Computed values

r²SCAN with HSE06 band edges predicts that In-site Sn in Bi3InO6 [R-3, #148] (under growth conditions most conducive to the defect, on the 3a site at (0, 0, 0)) (remark: further charges may be stable) has a defect formation energy at the valence band maximum (q = +1) of -1.85 eV.
r²SCAN+rVV10 with HSE06 band edges gives In-site Sn in CuGeInSe4 [I-4, #82] (optimal growth conditions for forming the defect) a defect formation energy at the valence band maximum (q = +1) of -0.26 eV, a defect formation energy at the valence band maximum (q = 0) of 1.02 eV and a defect formation energy at the valence band maximum (q = -1) of 2.47 eV.